YZrIrO6 in P321 by r2SCAN meta-GGA => density 6.81 g/cm³, energy above competing phases 92 meV/atom, cohesive energy 6.35 eV/atom
Co2IrSn in Cmcm, no spin by r2SCAN meta-GGA => density 13.24 g/cm³, cohesive energy 4.75 eV/atom, states at Fermi level 0.793 per eV per atom
AgOPt₃ in P2/m, No. 10 by r2SCAN meta-GGA => density 16.15 g/cm³, energy above competing phases 65 meV/atom, cohesive energy 4.72 eV/atom, states at Fermi level 0.75 per eV per atom
Ge₉Ta in Cmcm, No. 63 by r2SCAN meta-GGA => density 6.39 g/cm³, energy above competing phases 73 meV/atom, cohesive energy 4.28 eV/atom, states at Fermi level 0.12 per eV per atom
CuMoO₃ in P1̄, No. 2 by r2SCAN meta-GGA => density 5.16 g/cm³, energy above competing phases 41 meV/atom, cohesive energy 5.23 eV/atom, states at Fermi level 0.13 per eV per atom
Fe3N in C2221 by r2SCAN meta-GGA => density 7.20 g/cm³, energy above competing phases 76 meV/atom, cohesive energy 4.71 eV/atom, states at Fermi level 0.44 per eV per atom; vs measured: Fe3N (P6322): density = 7.36 g/cm³
O₄RuZr in P1̄, No. 2 by r2SCAN meta-GGA => density 6.33 g/cm³, energy above competing phases 86 meV/atom, cohesive energy 6.27 eV/atom, states at Fermi level 0.16 per eV per atom
As₂CrSnSr in Pbcm, No. 57 by r2SCAN+rVV10 => density 5.60 g/cm³, energy above competing phases 42 meV/atom, cohesive energy 3.72 eV/atom, states at Fermi level 0.28 per eV per atom